First-principles data

r2SCAN meta-GGA predicts that Co3P (I-4) has an average volume per atom of 11 Å^3/atom. r2SCAN+rVV10 predicts that ordered Hg0.5Cd0.5Te (P-4m2) has a LTC in the direction of easiest heat flow at 300 K from the phonon Boltzmann equation at the r2SCAN level of 0.86 W m⁻¹ K⁻¹. r2SCAN meta-GGA gives Zr6Tc5Pt (Immm) an incompressibility of 183 GPa. r2SCAN meta-GGA gives V3Rh5 (Amm2) an average volume per atom of 13 Å^3/atom.